BaSr3F8 (space group C2/m), substitutional Sc on the Sr site (site 1 of 2), 16.7% Sc-doped | GGA-PBEsol | lattice constant a: 13.65 Å | lattice constant b: 4.093 Å | lattice constant c: 7.074 Å | mean distance from the doped site to its 8 nearest neighbours: 2.341 Å | change in volume per atom: -3.576 %
Mg4ZnO5(100) surface (space group C2/m), 4.3 Å thin film | r²SCAN | ionization energy: 4.5 eV